Computed values

[DFT (r2SCAN)] Y4Co19Ir (Cmmm): density = 8.23 g/cm3, energy above the convex hull of competing phases = 32 meV/atom, atomisation energy per atom = 4.85 eV per atom, density of states at the Fermi level = 0.74 per eV per atom
[DFT (r2SCAN)] BeCN2 (P21/c): average sound velocity v_m = 6.29 km s⁻¹, fastest elastic wave speed in any crystal direction = 16.22 km s⁻¹, speed of the slowest acoustic mode in its slowest direction = 3.22 km s⁻¹, polycrystalline acoustic impedance = 30.6 MRayl, minimum lattice thermal conductivity at 300 K (Cahill model) = 1.88 W/mK